Calculated properties

r2SCAN meta-GGA run on MnFeGa (space group Pnma) finished: absorption length at 30.4 nm (TDDFT) = 23.1 nm, absorption length at 58.4 nm (TDDFT) = 13.1 nm, reflectivity at 30.4 nm (TDDFT) = 0.40 %, reflectivity at 58.4 nm (TDDFT) = 7.9 %
r2SCAN meta-GGA run on TlMn₂S₄ (space group P2/m) finished: absorption length at 30.4 nm (TDDFT) = 42.5 nm, absorption length at 58.4 nm (TDDFT) = 13.6 nm, reflectivity at 30.4 nm (TDDFT) = 0.23 %, reflectivity at 58.4 nm (TDDFT) = 9.4 %
r2SCAN meta-GGA run on AlSiP₃ (space group Pnma) finished: absorption length at 30.4 nm (TDDFT) = 280.7 nm, absorption length at 58.4 nm (TDDFT) = 38.8 nm, reflectivity at 30.4 nm (TDDFT) = 0.26 %, reflectivity at 58.4 nm (TDDFT) = 11.6 %
r2SCAN meta-GGA run on Li₂CuO₂ (space group Immm) finished: absorption length at 30.4 nm (TDDFT) = 21.0 nm, absorption length at 58.4 nm (TDDFT) = 10.0 nm, reflectivity at 30.4 nm (TDDFT) = 0.55 %, reflectivity at 58.4 nm (TDDFT) = 7.5 %
r2SCAN meta-GGA run on Li₇Nb₈O₂₄ (space group P1) finished: absorption length at 30.4 nm (TDDFT) = 12.2 nm, absorption length at 58.4 nm (TDDFT) = 8.6 nm, reflectivity at 30.4 nm (TDDFT) = 1.2 %, reflectivity at 58.4 nm (TDDFT) = 7.4 %
r2SCAN meta-GGA run on B2 PdAl finished: absorption length at 30.4 nm (TDDFT) = 18.6 nm, absorption length at 58.4 nm (TDDFT) = 10.7 nm, reflectivity at 30.4 nm (TDDFT) = 0.78 %, reflectivity at 58.4 nm (TDDFT) = 9.9 %
r2SCAN meta-GGA run on AcRh2Sn2 (space group P4/nmm) finished: absorption length at 30.4 nm (TDDFT) = 16.4 nm, absorption length at 58.4 nm (TDDFT) = 10.3 nm, reflectivity at 30.4 nm (TDDFT) = 0.73 %, reflectivity at 58.4 nm (TDDFT) = 5.5 %
r2SCAN meta-GGA run on Cs₄IrO₄ (space group C2/m) finished: absorption length at 30.4 nm (TDDFT) = 36.2 nm, absorption length at 58.4 nm (TDDFT) = 7.3 nm, reflectivity at 30.4 nm (TDDFT) = 0.59 %, reflectivity at 58.4 nm (TDDFT) = 13.3 %
r2SCAN meta-GGA run on TiAuAl (space group P63/mmc) finished: absorption length at 30.4 nm (TDDFT) = 10.3 nm, absorption length at 58.4 nm (TDDFT) = 12.6 nm, reflectivity at 30.4 nm (TDDFT) = 1.42 %, reflectivity at 58.4 nm (TDDFT) = 6.7 %
r2SCAN meta-GGA run on Ti₄CN₃ (space group R-3m) finished: absorption length at 30.4 nm (TDDFT) = 12.3 nm, absorption length at 58.4 nm (TDDFT) = 5.4 nm, reflectivity at 30.4 nm (TDDFT) = 1.17 %, reflectivity at 58.4 nm (TDDFT) = 20.9 %
r2SCAN meta-GGA run on Cr₃BO₆ (space group Pnma) finished: absorption length at 30.4 nm (TDDFT) = 13.6 nm, absorption length at 58.4 nm (TDDFT) = 6.4 nm, reflectivity at 30.4 nm (TDDFT) = 1.21 %, reflectivity at 58.4 nm (TDDFT) = 12.1 %
r2SCAN meta-GGA run on Ir7Zn5B3 (space group Pmma) finished: absorption length at 30.4 nm (TDDFT) = 12.7 nm, absorption length at 58.4 nm (TDDFT) = 6.3 nm, reflectivity at 30.4 nm (TDDFT) = 1.86 %, reflectivity at 58.4 nm (TDDFT) = 19.6 %
r2SCAN meta-GGA run on HfPt5P (space group P4/mmm) finished: absorption length at 30.4 nm (TDDFT) = 8.3 nm, absorption length at 58.4 nm (TDDFT) = 5.7 nm, reflectivity at 30.4 nm (TDDFT) = 3.3 %, reflectivity at 58.4 nm (TDDFT) = 19.7 %
r2SCAN meta-GGA run on Ag2FeGeS4 (space group Pmn21) finished: absorption length at 30.4 nm (TDDFT) = 33.3 nm, absorption length at 58.4 nm (TDDFT) = 15.9 nm, reflectivity at 30.4 nm (TDDFT) = 0.27 %, reflectivity at 58.4 nm (TDDFT) = 6.6 %
r2SCAN meta-GGA run on HfNbC2 (space group R-3m) finished: absorption length at 30.4 nm (TDDFT) = 6.7 nm, absorption length at 58.4 nm (TDDFT) = 6.7 nm, reflectivity at 30.4 nm (TDDFT) = 3.21 %, reflectivity at 58.4 nm (TDDFT) = 32.2 %
r2SCAN meta-GGA run on LiAlSi (space group F-43m) finished: absorption length at 30.4 nm (TDDFT) = 485.9 nm, absorption length at 58.4 nm (TDDFT) = 144.8 nm, reflectivity at 30.4 nm (TDDFT) = 0.08 %, reflectivity at 58.4 nm (TDDFT) = 2.4 %, absorption length ratio L_abs(30.4 nm)/L_abs(58.4 nm) = 3.4